1. amorphous HfO2 with 6.7 F per nm², Cl atom (bonded to Ta, and to Hf of the surface; one of 2 alike) of intact adsorbed TaCl5, coverage 0.84 per nm²: HSE06 ΔSCF on r2SCAN+rVV10 geometries (remark: its lab check passed, but had no case like this; one small patch, and a learned potential made the glass; the surface is metastable, as it has a lower form) Cl 2p3/2 core ionization energy (relative to the vacuum level of the surface with no adsorbate, calibrated using one experimental peak) 205.40 eV
2. clean amorphous Al2O3, Cl atom (bonded to Al of the surface) of reacted SiH2Cl2 (split into ClH2Si (on O) and Cl (on Al)), adsorbate coverage of 0.90 per nm²: r2SCAN ΔSCF on r2SCAN+rVV10 geometries (remark: its lab check passed, but had no case like this; one small patch, and a learned potential made the glass; other products may be lower) Cl 2p3/2 core ionization energy (relative to the vacuum level of the surface with no adsorbate, calibrated using one experimental peak) 204.34 eV